crystal  symmetry  case  functional  frequency below which heat is carried in 100 nm grains (50%) [cm-1]  frequency below which heat is carried in 100 nm grains (90%) [cm-1]
AgMgCrF6  P-31c  at 300 K  r2SCAN+U  60  281
half-Heusler PtScSb  F-43m, no. 216  at 300 kelvin  DFT (r2SCAN)  68  145
hexagonal ordered MoSe₀.₅S₁.₅  P-6m2, no. 187  at 300 kelvin  r2SCAN+rVV10  114  178
monoclinic CrCoS₃  P2₁/m, no. 11  at 600 kelvin  DFT (r2SCAN)  96  198
orthorhombic VZnO₃  Cmcm, no. 63  at 300 kelvin  r2SCAN+U  72  463
orthorhombic Ga₂MnTeO₈  Cmmm, no. 65  at 300 kelvin  r2SCAN+U  146  333
orthorhombic Cu₂Nd₂O₅  Pbam, no. 55  at 300 kelvin  DFT (r2SCAN)  78  313
rhombohedral gadolinium aluminate  R-3c, no. 167  at 300 kelvin  DFT (r2SCAN)  240  526
AgCuIn2Se4  I-42m  at 300 K  r2SCAN+rVV10  43  94
CsAuPSeS2  C2/m  at 600 K  r2SCAN+rVV10  26  70
tetragonal ZrCoSbO₆  P4₂nm, no. 102  at 600 kelvin  r2SCAN+U  92  285
orthorhombic CoNi₃F₈  C222, no. 21  at 300 kelvin  r2SCAN+U  73  191
triclinic MnYGeO₅  P-1, no. 2  at 600 kelvin  r2SCAN+U  86  407
trigonal ZrPd₂O₆  P-31m, no. 162  at 300 kelvin  DFT (r2SCAN)  122  268
monoclinic BiKP₂Se₆  P2₁, no. 4  at 300 kelvin  r2SCAN+rVV10  21  75
tetragonal In₂CuAsTe₂  I-4m2, no. 119  at 300 kelvin  r2SCAN+rVV10  49  93
tetragonal FeNiMg₃₀O₃₂  P4/mmm, no. 123  at 600 kelvin  r2SCAN+U  147  412
trigonal Pt₂NiO₆  P-31m, no. 162  at 600 kelvin  r2SCAN+U  98  206
monoclinic MnLiK₂O₄  C2/m, no. 12  at 300 kelvin  r2SCAN+U  63  173
cubic ordered Ga₀.₇₅Al₀.₂₅N  P-43m, no. 215  at 600 kelvin  DFT (r2SCAN)  141  231
Zr2Se3S3  Pm  at 600 K  r2SCAN+rVV10  60  145
rhombohedral Ga₂Zn₂O₅  R3m, no. 160  at 300 kelvin  DFT (r2SCAN)  105  293
orthorhombic tetraindium tritelluride  Pnnm, no. 58  at 300 kelvin  r2SCAN+rVV10  23  60
rhombohedral CaSb₂Te₄  R-3m, no. 166  at 300 kelvin  r2SCAN+rVV10  46  105
tetragonal ZnNdAsO  P4/nmm, no. 129  at 300 kelvin  DFT (r2SCAN)  80  391
hexagonal TaRhBa₂O₆  P6₃/mmc, no. 194  at 600 kelvin  DFT (r2SCAN)  65  301
cubic promethium oxide  -  at 300 kelvin  DFT (r2SCAN)  65  140
rhombohedral SnCaB₂S₆  R-3, no. 148  at 300 kelvin  DFT (r2SCAN)  59  174
CuRhSnSe4  Imma  at 300 K  DFT (r2SCAN)  46  125
trigonal SnBaTeO₆  P-31c, no. 163  at 300 kelvin  DFT (r2SCAN)  71  244
monoclinic InTeI  P2₁/c, no. 14  at 300 kelvin  r2SCAN+rVV10  25  64
rhombohedral MnCrTiP₃O₁₂  R3c, no. 161  at 300 kelvin  r2SCAN+U  76  225